compound & symmetry & method & result \\
\hline
orthorhombic Pd$_{3}$Pt$_{3}$Ge$_{2}$ & Pmmm & DFT-r2SCAN & free-carrier plasma frequency 2.32 eV; RMS Fermi velocity 3.20 ×10⁵ m/s; product of resistivity and mean free path 31.5 ×10⁻¹⁶ Ω m²; minimum unscreened plasma frequency 2.20 eV; maximum plasma energy ħω_p 2.50 eV; resistivity–mean free path product along the best axis 25.3 ×10⁻¹⁶ Ω m² \\
orthorhombic MnRh$_{3}$Al$_{4}$ & Pmmm & DFT-r2SCAN & free-carrier plasma frequency 2.22 eV; RMS Fermi velocity 2.70 ×10⁵ m/s; product of resistivity and mean free path 30.3 ×10⁻¹⁶ Ω m²; minimum unscreened plasma frequency 1.95 eV; maximum plasma energy ħω_p 2.59 eV; resistivity–mean free path product along the best axis 20.9 ×10⁻¹⁶ Ω m² \\
hexagonal Zr$_{4}$InPN$_{2}$ & P$\bar{6}$m2 & DFT-r2SCAN & free-carrier plasma frequency 3.00 eV; RMS Fermi velocity 4.48 ×10⁵ m/s; product of resistivity and mean free path 25.8 ×10⁻¹⁶ Ω m²; minimum unscreened plasma frequency 2.75 eV; maximum plasma energy ħω_p 3.13 eV; resistivity–mean free path product along the best axis 24.5 ×10⁻¹⁶ Ω m² \\
tetragonal SrLa$_{3}$Zn$_{4}$ & P4/mmm & DFT-r2SCAN & free-carrier plasma frequency 3.46 eV; RMS Fermi velocity 4.21 ×10⁵ m/s; product of resistivity and mean free path 18.8 ×10⁻¹⁶ Ω m²; minimum unscreened plasma frequency 3.29 eV; maximum plasma energy ħω_p 3.55 eV; resistivity–mean free path product along the best axis 18.3 ×10⁻¹⁶ Ω m² \\
tetragonal Mg$_{5}$In$_{4}$ & I4/mmm & DFT-r2SCAN & free-carrier plasma frequency 7.44 eV; RMS Fermi velocity 11.1 ×10⁵ m/s; product of resistivity and mean free path 10.5 ×10⁻¹⁶ Ω m²; minimum unscreened plasma frequency 7.42 eV; maximum plasma energy ħω_p 7.45 eV; resistivity–mean free path product along the best axis 10.1 ×10⁻¹⁶ Ω m² \\
monoclinic Mg$_{5}$Pd$_{2}$In$_{5}$ & C2/m & DFT-r2SCAN & free-carrier plasma frequency 5.85 eV; RMS Fermi velocity 9.09 ×10⁵ m/s; product of resistivity and mean free path 13.8 ×10⁻¹⁶ Ω m²; minimum unscreened plasma frequency 4.59 eV; maximum plasma energy ħω_p 6.50 eV; resistivity–mean free path product along the best axis 11.8 ×10⁻¹⁶ Ω m² \\
orthorhombic Sr$_{3}$Ir$_{3}$Si$_{2}$ & Pnma & DFT-r2SCAN & free-carrier plasma frequency 2.32 eV; RMS Fermi velocity 3.31 ×10⁵ m/s; product of resistivity and mean free path 32.8 ×10⁻¹⁶ Ω m²; minimum unscreened plasma frequency 1.55 eV; maximum plasma energy ħω_p 3.22 eV; resistivity–mean free path product along the best axis 18.0 ×10⁻¹⁶ Ω m² \\
NdCu4Au & F-43m & DFT-r2SCAN & free-carrier plasma frequency 3.25 eV; RMS Fermi velocity 4.20 ×10⁵ m/s; product of resistivity and mean free path 22.0 ×10⁻¹⁶ Ω m² \\
tetragonal ZnGaAl$_{6}$ & P4/mmm & DFT-r2SCAN & free-carrier plasma frequency 11.09 eV; RMS Fermi velocity 15.1 ×10⁵ m/s; product of resistivity and mean free path 6.29 ×10⁻¹⁶ Ω m²; minimum unscreened plasma frequency 10.94 eV; maximum plasma energy ħω_p 11.17 eV; resistivity–mean free path product along the best axis 6.18 ×10⁻¹⁶ Ω m² \\
hexagonal ScIrAl & P$\bar{6}$2m & DFT-r2SCAN & free-carrier plasma frequency 3.58 eV; RMS Fermi velocity 3.60 ×10⁵ m/s; product of resistivity and mean free path 14.9 ×10⁻¹⁶ Ω m²; minimum unscreened plasma frequency 2.73 eV; maximum plasma energy ħω_p 4.87 eV; resistivity–mean free path product along the best axis 7.72 ×10⁻¹⁶ Ω m² \\
BaPt2ZnSn & I-4m2 & DFT-r2SCAN & free-carrier plasma frequency 5.12 eV; RMS Fermi velocity 6.76 ×10⁵ m/s; product of resistivity and mean free path 13.0 ×10⁻¹⁶ Ω m²; minimum unscreened plasma frequency 3.98 eV; maximum plasma energy ħω_p 5.61 eV; resistivity–mean free path product along the best axis 10.7 ×10⁻¹⁶ Ω m² \\
Ca2YSn9 & P4/mmm & DFT-r2SCAN & free-carrier plasma frequency 5.62 eV; RMS Fermi velocity 9.15 ×10⁵ m/s; product of resistivity and mean free path 15.2 ×10⁻¹⁶ Ω m²; minimum unscreened plasma frequency 5.56 eV; maximum plasma energy ħω_p 5.74 eV; resistivity–mean free path product along the best axis 14.7 ×10⁻¹⁶ Ω m² \\